1. Sc3Ir2CoSn3 (space group P-62m), Nb substituting for Sc, 1 in 9: HSE (remark: doubtful) substitution energy 1.14 eV
2. rhombohedral La₂PoH₄ (space group R3̄m), neutral Po vacancy, 49-atom simulation cell, with respect to the elemental phases: LDA (remark: doubtful: it includes the strain energy of another functional's geometry) E_form 3.16 eV
3. rhombohedral GaAlP₂ (space group R3̄m), (112̄0) surface, t_film = 9.6 Å: HSE03 electron affinity 4.16 eV
4. monoclinic Y₆PSe₃S₂ (space group C2/m): PET-OMat-S (machine-learned potential) polycrystalline shear modulus in the Voigt-Reuss-Hill approximation 39.41 GPa, VRH-averaged elastic modulus E 101.2 GPa, Hill-averaged Poisson ratio 0.284, longitudinal sound velocity vl (polycrystalline) 5.000 km s⁻¹, transverse acoustic velocity vT in polycrystalline form 2.746 km s⁻¹, θD from elastic constants 320.9 K
5. Ag3Cu (space group P4/nmm), (100) surface, 8.5 Å film: r²SCAN surface energy 1.19 J m⁻²
6. orthorhombic MgCdZnS₃ (space group Imm2), (100) surface, t_film = 7.9 Å: LDA ionization potential 6.33 eV
7. monoclinic PdNi (space group C2/m): GGA-PBEsol length of lattice vector a 8.765 Å, lattice parameter b 2.663 Å, c-axis lattice parameter 4.437 Å, volumetric mass density 10.88 g cm⁻³, mean NN distance 2.511 Å, conventional unit cell angle β 103.2 deg
8. Mg3Sc2Ru (space group P4/mmm), Li substituting for Mg (next to 12 Mg), 1 in 27: r2SCAN+rVV10 N(E) within ~0.4 eV of EF 0.425 states/eV per atom
9. Ca2Pt4Al3Si (space group P-4m2): r2SCAN+SOC N(E) within ~0.4 eV of EF 0.433 states/eV per atom
10. tetragonal Au₄Cu (space group I4/mmm), (001) surface, t_film = 9.7 Å: r²SCAN surface energy 1.02 J m⁻² [measured: Cu0.2Au0.8 (alloy): mean surface energy = 1.14 J/m² (1123 K)]
11. BaSrZn2O4 (space group Amm2): DD-r2SCANH calculated band gap 4.91 eV
12. cubic ZrCo₂Al (space group Fm3̄m), (110) surface, t_film = 10.6 Å: HSE electron spin polarization in an energy window around EF 40.88 %, highest spin magnetic moment among all atomic sites 1.555 μB